At the DFT-r2SCAN level, Fe on Ga's site next to S on O's site in β-Ga2O3 (C2/m) (remark: Fe_Ga–S_O(+5) may not be converged; the host may rearrange around Fe_Ga–S_O(+5); S_O(+4) may not be converged; the host may rearrange around S_O(+4)) shows a binding energy (positive if they attract) (Fe_Ga(+1) + S_O(+4) → Fe_Ga–S_O(+5)) of -0.71 eV.

At the DFT-r2SCAN level, Sc on Hf's site next to Ta on Hf's site in monoclinic HfO2 (P21/c) shows a binding energy (positive if they attract) (Sc_Hf(-1) + Ta_Hf(+1) → Sc_Hf–Ta_Hf(0)) of 0.28 eV, a binding energy (positive if they attract) (Sc_Hf(-1) + Ta_Hf(0) → Sc_Hf–Ta_Hf(-1)) of 0.05 eV and a binding energy (positive if they attract) (Sc_Hf(-1) + Ta_Hf(-1) → Sc_Hf–Ta_Hf(-2)) of -0.15 eV.

According to r²SCAN+U, a (201) slab of Zr2MoO6 (P-1) (Zr2MoO6-terminated, with Zr2MoO6 beneath) has an outer atoms move out from slab middle (Zr) of -0.10 Å and an outer atoms move out from slab middle (Mo) of -0.31 Å.

At the r²SCAN with HSE06 band edges level, a La(Sr) center in SrMgSbF (P4/nmm) (defect formation energy minimized over growth conditions) (remark: further charges may be stable) shows a formation energy with Fermi level at valence band top (charge +1) of -0.68 eV.